Within r2SCAN linear response, Monte Carlo, PbBiCuFe2S6 (Cm) is found to have a Néel temperature by linear response of 692 K. LiOsBrF5 (P4/n) (transition: Néel) was studied in r2SCAN linear response, Monte Carlo, where its Néel temperature by linear response equals 44 K. NaFeSe2 (No. 122) was studied in r2SCAN linear response, Monte Carlo, where its Néel temperature by linear response equals 862 K. Within r2SCAN linear response, Monte Carlo, Rb2CoPdCl6 (P4/mmm) is found to have a Néel temperature by linear response of 556 K. Within r2SCAN linear response, Monte Carlo, CuMnWS4 (No. 112) (transition: Néel) is found to have a Néel temperature by linear response of 165 K. In the lab, SrLaFeO4 (K2NiF4 type, I4/mmm) shows a Néel temperature of 380 K. Within r2SCAN linear response, Monte Carlo, SrLaFeO4 (No. 123) is found to have a Néel temperature by linear response of 632 K. Sr2MnP2 (No. 36) was studied in r2SCAN linear response, Monte Carlo, where its Néel temperature by linear response equals 98 K. CsTiCl4 (No. 123) was studied in r2SCAN linear response, Monte Carlo, where its Néel temperature by linear response equals 61 K. Within r2SCAN linear response, Monte Carlo, CsMnCl4 (P4/mbm) (transition: Néel) is found to have a Néel temperature by linear response of 267 K. cubic CsFeO2 was studied in r2SCAN linear response, Monte Carlo, where its Néel temperature by linear response equals 1150 K. Within r2SCAN linear response, Monte Carlo, K2CoFe2O6 (C222) is found to have a Néel temperature by linear response of 1312 K. Ca2CrOsO6 (No. 11) was studied in r2SCAN linear response, Monte Carlo, where its Néel temperature by linear response equals 359 K. V4O5 (I4/m) was studied in r2SCAN linear response, Monte Carlo, where its Néel temperature by linear response equals 357 K. Within r2SCAN linear response, Monte Carlo, CsTi2ICl4 (No. 12) (transition: Néel) is found to have a Néel temperature by linear response of 148 K. Within r2SCAN linear response, Monte Carlo, MgVHO2 (No. 123) is found to have a Néel temperature by linear response of 603 K. CuFeSe2 (No. 122) was studied in r2SCAN linear response, Monte Carlo, where its Néel temperature by linear response equals 638 K. Within r2SCAN linear response, Monte Carlo, CoS2O7 (No. 5) (transition: Néel) is found to have a Néel temperature by linear response of 16 K. Within r2SCAN linear response, Monte Carlo, NdCrS3 (No. 62) is found to have a Néel temperature by linear response of 124 K. Within r2SCAN+U linear response, Monte Carlo, NdCrOS (P4/nmm) (transition: Néel) is found to have a Néel temperature by linear response of 574 K. Within r2SCAN linear response, Monte Carlo, RbFeO2 (No. 122) is found to have a Néel temperature by linear response of 1023 K. LiFeSe2 (No. 122) (transition: Néel) was studied in r2SCAN linear response, Monte Carlo, where its Néel temperature by linear response equals 850 K. Within PBE linear response, Monte Carlo, LiRuO3 (No. 155) (transition: Néel) is found to have a Néel temperature by linear response of 544 K. Measurements on MnCuAs (Pnma) find a Néel temperature of 312 K (orthorhombic, TiNiSi type, single crystal, approximate). Within r2SCAN linear response, Monte Carlo, MnCuAs (No. 62) is found to have a Néel temperature by linear response of 469 K. Within r2SCAN+U linear response, Monte Carlo, Li2AlMoO4 (No. 13) (transition: Néel) is found to have a Néel temperature by linear response of 608 K. K2CuFeF6 (Fm-3m) (transition: Néel) was studied in r2SCAN linear response, Monte Carlo, where its Néel temperature by linear response equals 22 K. TlFeO2 (I-42d) was studied in r2SCAN linear response, Monte Carlo, where its Néel temperature by linear response equals 1007 K. Within r2SCAN linear response, Monte Carlo, KMnFeF6 (No. 47) is found to have a Néel temperature by linear response of 427 K. Ba2Cu2CoO2S2 (No. 139) was studied in r2SCAN linear response, Monte Carlo, where its Néel temperature by linear response equals 142 K. Experimentally, KMnCl3 (phase not stated) has a Néel temperature of 100 K (magnetic resonance). KMnCl3 (P4/mbm) was studied in r2SCAN linear response, Monte Carlo, where its Néel temperature by linear response equals 126 K. KNaCoN (No. 47) (transition: Néel) was studied in PBE+U linear response, Monte Carlo, where its Néel temperature by linear response equals 300 K. K3Ni2Br4Cl3 (No. 71) was studied in r2SCAN linear response, Monte Carlo, where its Néel temperature by linear response equals 316 K. LaAcNi2O5 (No. 123) was studied in r2SCAN linear response, Monte Carlo, where its Néel temperature by linear response equals 351 K.